Comparing methods with experiment: density

LuB4 (P4/mbm): experiment: 7.37 g/cm³ (tetragonal, theoretical density from lattice); 7.515 g/cm³ (X-ray density); 7.52 g/cm³ (tetragonal) | calculated: r2SCAN+rVV10 7.47 g/cm³; DFT (r2SCAN) 7.43 g/cm³
6R-CaSi2 (R-3m): experiment: 2.5 g/cm³ (298 K); 2.399 g/cm³ (X-ray); 2.41 g/cm³ (X-ray) | calculated: DFT-PBEsol 2.499 g/cm³; r2SCAN+rVV10 2.46 g/cm³; DFT (r2SCAN) 2.44 g/cm³; DFT-PBE 2.425 g/cm³
CaCuVO4(OH) (P212121): experiment: 3.75 g/cm³ (calciovolborthite); 3.82 g/cm³ (tangeite, calculated from X-ray cell) | calculated: DFT (r2SCAN) 3.92 g/cm³
PbBi2Te4 (R-3m): experiment: 7.93 g/cm³ (trigonal, X-ray density); 7.92 g/cm³ (trigonal) | calculated: HSE06+D3 8.28 g/cm³
FeCr2O4 (Fd-3m): experiment: 4.97 g/cm³ (293 K); 5.09 g/cm³ (293 K); 5 g/cm³ (cubic, 298 K) | calculated: DFT-PBE 5.04 g/cm³; DFT-PBEsol 5.257 g/cm³; DFT (r2SCAN) 5.09 g/cm³
zavaritskite (BiOF) (P4/nmm): experiment: 9 g/cm³ (zavaritskite, measured specific gravity); 9.21 g/cm³ (zavaritskite, from X-ray cell); 9.1 g/cm³ (E0_1 type) | calculated: vdW-DF-cx 9.34 g/cm³; DFT (r2SCAN) 9.31 g/cm³; r2SCAN+D4 9.4 g/cm³; hybrid DFT (HSE06) 9.29 g/cm³; DFT-PBE 8.99 g/cm³; optB86b-vdW 9.25 g/cm³; r2SCAN+rVV10 9.45 g/cm³; DFT-PBEsol 8.949 g/cm³
MoNCl3 (P-1): experiment: 2.93 g/cm³ (X-ray density) | calculated: DFT (r2SCAN) 2.73 g/cm³; r2SCAN+D4 2.88 g/cm³; r2SCAN+rVV10 2.93 g/cm³
K2MnF6 (Fm-3m): experiment: 2.891 g/cm³ (cubic, K2PtCl6 type, X-ray diffraction) | calculated: DFT-PBE 2.79 g/cm³; DFT-PBEsol 3.043 g/cm³; DFT (r2SCAN) 3.07 g/cm³; r2SCAN+U 3.06 g/cm³
cubic perovskite SrCoO3: experiment: 5.605 g/cm³ (perovskite, from unit-cell volume) | calculated: DFT (r2SCAN) 5.88 g/cm³; DFT-PBE 5.74 g/cm³; r2SCAN+U 5.77 g/cm³; DFT-PBEsol 5.998 g/cm³
nadorite (PbSbO2Cl): experiment: 7.06 g/cm³ (nadorite, single crystal, calculated from X-ray cell); 7.02 g/cm³ (nadorite); 7.2 g/cm³ (nadorite); 7.072 g/cm³ (nadorite, calculated from X-ray cell) | calculated: DFT (r2SCAN) 6.93 g/cm³; r2SCAN+U 6.93 g/cm³; r2SCAN+rVV10 7.1 g/cm³; DFT-PBEsol 7.17 g/cm³; hybrid DFT (HSE06) 6.91 g/cm³; HSE06+D3 7.29 g/cm³; DFT-PBE 6.678 g/cm³
CsSmCdSe3 (Cmcm): experiment: 5.529 g/cm³ (orthorhombic, 153 K, calculated from X-ray cell) | calculated: r2SCAN+rVV10 5.5 g/cm³; DFT (r2SCAN) 5.31 g/cm³; DFT-PBE 5.18 g/cm³
KErO2 (R-3m): experiment: 6.25 g/cm³ (α-NaFeO2 type, X-ray density) | calculated: hybrid DFT (HSE06) 6.33 g/cm³; DFT-PBEsol 6.371 g/cm³; DFT (r2SCAN) 6.37 g/cm³